Computed values

At the HSE06 level, interstitial carbon in cristobalite-like GeSe2 in I-42d shows a minimum C–Se interatomic distance in charge state +2 of 1.79 Å, a minimum C–Se interatomic distance in charge state 0 of 1.74 Å, a minimum C–Se interatomic distance in charge state -1 of 1.80 Å and a minimum C–Se interatomic distance in charge state -2 of 1.81 Å.